3C-SiC (space group F-43m), Be on Si's site, 3C polytype, charge -1, spin 1/2, about C3v symmetry | HSE06 | integrated spin density summed over all Be sites: 0.05 electrons | integrated spin density summed over all C sites: 0.90 electrons | integrated spin density summed over all Si sites: 0.04 electrons